Calculated properties

According to GGA-PBEsol, the band of the Si-O stretch of O bonded to Hf and Si (mixed with the Hf-O stretch of O bonded to Hf and Si; one mode per cell) at the reacting site after the step O-HfCl3* + H2Se → O-HfCl2(SeH)* + HCl (earlier: HfCl4 binds at O-H and loses Cl as HCl) on α-cristobalite SiO₂(101) surface with 4.9 single silanol groups per nm² (1.6 nm² surface cell) (remark: not checked against measurements; the product may have lower forms) has an infrared intensity (per cell, field normal to the surface) of 290 km/mol.